Computed values

With RPBE//r2SCAN+rVV10, we obtain for the reaction H* → H(g) (desorption of a radical) at a surface Ga atom on otherwise adsorbate-free GaAs(110) surface (nothing adsorbed on one neighboring As, simulation cell of 1.35 nm²) (remark: not checked against measurements) a desorption energy of 1.43 eV.
With rev-vdW-DF2//r2SCAN+rVV10, we obtain for the reaction C2H5* → C2H5(g) (desorption of a radical) at a surface In atom on otherwise clean InP(001)-2×4 with mixed dimers (a neighbouring P bears nothing, 2.77 nm² cell) (remark: not checked against measurements) a desorption energy of 1.06 eV.
Calculations on the reaction CH3* → CH3(g) (desorption of a radical) at a surface N adatom on otherwise hydrogen-covered (0001) surface of GaN in its (2 × 2) reconstruction with nitrogen adatoms (neighbouring Ga atom carrying H, lateral cell area 1.05 nm²) with ωB97M-V//r2SCAN+rVV10 (remark: not checked against measurements) yield a desorption energy of 4.18 eV.
Calculations on the reaction CH3* → CH3(g) (desorption of a radical) at a surface Si atom on otherwise H-terminated 4H-SiC(0001) (neighbouring Si atom carrying H, lateral cell area 0.98 nm²) with r2SCAN+rVV10 (remark: not checked against measurements) yield a desorption energy of 3.76 eV.